{"formula": "YPd₇Si₂", "sg": "#139", "case": "(100)-oriented surface, 4.0 Å thick layer", "xc": "r²SCAN+D3(BJ)", "remark": "doubtful: it includes the strain energy of another functional's geometry", "γ_surf [J/m2]": 1.92}
{"formula": "CuIn₂AsTe₂", "sg": "#119", "case": "(100)-oriented surface, 8.7 Å thick layer", "xc": "PBEsol", "γ_surf [J/m2]": 0.45}
{"formula": "Hf5RhSb2", "sg": "I4/mcm", "case": "(101) surface, 9.8 Å film", "xc": "r2SCAN", "γ_surf [J/m2]": 1.59}
{"formula": "Cd₃SSeTe", "sg": "#44", "case": "(100)-oriented surface, 4.4 Å thick layer", "xc": "PBEsol", "γ_surf [J/m2]": 0.28}
{"formula": "MgCo₅Ga₄", "sg": "#123", "case": "(101)-oriented surface, 11.2 Å thick layer", "xc": "r2SCAN", "remark": "doubtful", "γ_surf [J/m2]": 1.85}
{"formula": "Ru₃Al₂B₂", "sg": "#65", "case": "(100)-oriented surface, 4.5 Å thick layer", "xc": "r2SCAN", "γ_surf [J/m2]": 2.97}
{"formula": "ScTiNi₂", "sg": "#123", "case": "(110)-oriented surface, 6.4 Å thick layer", "xc": "PBEsol", "γ_surf [J/m2]": 1.60}
{"formula": "Mn₄GaAl", "sg": "#65", "case": "(100)-oriented surface, 3.9 Å thick layer", "xc": "r2SCAN", "remark": "doubtful: the reference from which the result counts may be unsound", "γ_surf [J/m2]": 0.95}
{"formula": "SrCaGe", "sg": "#129", "case": "(100)-oriented surface, 17.1 Å thick layer", "xc": "PBEsol", "γ_surf [J/m2]": 0.68}
{"formula": "SrTl₃", "sg": "#221", "case": "(111)-oriented surface, 16.9 Å thick layer", "xc": "PET-MAD-S 1.6 (machine-learned potential)", "γ_surf [J/m2]": 0.47}
{"formula": "beta-MoNi₄", "case": "(100)-oriented surface, 11.3 Å thick layer", "xc": "SevenNet-l3i5 (machine-learned potential)", "γ_surf [J/m2]": 2.56}
{"formula": "VW", "sg": "#227", "case": "(111)-oriented surface, 14.1 Å thick layer", "xc": "AM05", "remark": "doubtful: it includes the strain energy of another functional's geometry", "γ_surf [J/m2]": 3.61}
{"formula": "Cu₆Al", "sg": "#166", "case": "(112̄0)-oriented surface, 6.5 Å thick layer", "xc": "PET-OMat-S (machine-learned potential)", "γ_surf [J/m2]": 1.49}
{"formula": "Zr₂Ga", "sg": "#194", "case": "(112̄0)-oriented surface, 9.6 Å thick layer", "xc": "PBEsol", "γ_surf [J/m2]": 1.78}
{"formula": "marcasite ferrous disulfide", "case": "(100)-oriented surface, 8.8 Å thick layer", "xc": "SevenNet-0 (machine-learned potential)", "γ_surf [J/m2]": 1.77}
{"formula": "Ta₅Pt", "sg": "#65", "case": "(010)-oriented surface, 20.2 Å thick layer", "xc": "r²SCAN+D3(BJ)-ATM", "γ_surf [J/m2]": 3.33}